DFT results

According to r²SCAN, Zn$_5$SeS$_4$ (I$\bar{4}$m2) has an average volume per atom of 20.2 Å3/atom.